Calculations on substitutional rhodium on the zirconium site (RhZr) in pyrochlore lanthanum zirconium oxide (1 in 8) with HSE06 (remark: doubtful) yield a calculated widest gap near the Fermi level of 1.904 eV.